DFT results

We ran PBEsol on Ce-substituted Pca2₁ ZrO2, 12.5% of cation sites ((111) film at 0% biaxial strain, one quasi-random Zr28Ce4O64 cell, uniform polarization reversal with the polar and spacer layers swapping roles) (remark: not checked against measurements) and found that its polarization switching barrier is 22.2 meV per formula unit, its reaction energy of polarization switching, E_final − E_initial, without dopant rearrangement is 4.7 meV per formula unit and its switched charge density along c divided by two (P_s) is 47.5 μC cm⁻².